Computed values

amorphous Si3N4 with 4.3 F and 4.3 NH per nm², reaction F* + HfCl4 → Cl* + HfFCl3, 1.16 nm² cell by HSE06-D3(BJ)//r2SCAN+rVV10 (remark: r2SCAN+rVV10 missed its lab check on barriers; its edge-sharing tetrahedra may be unusually reactive; one patch of a glass that a learned potential made; the slab has a lower form) -> reaction barrier from the adsorbed state 1.14 eV, E$_{TS}$ − E(separated reactants) -0.02 eV
bare Rh(111), surface Rh atom (bonded to 9 Rh, and to N of the adsorbate; 0.2 Å above the adsorbate-free surface's top heavy atom; one of 2 alike) beside the adsorbed product of the step Hf(NMe2)4 → Hf(NMe2)3* + NMe2*, coverage 1.01 per nm² by r2SCAN ΔSCF on r2SCAN+rVV10 geometries (remark: its lab check passed, but had no case like this; the product may have lower forms) -> Rh 3d5/2 binding energy (referenced to the Fermi level, calibrated to one measured line) 307.04 eV, Rh 3d5/2 binding energy shift relative to the substrate peak -0.18 eV, initial-state contribution to the substrate-referenced rhodium 3d5/2 binding-energy shift -0.32 eV, final-state contribution to the Rh 3d5/2 core-level shift relative to the substrate peak 0.14 eV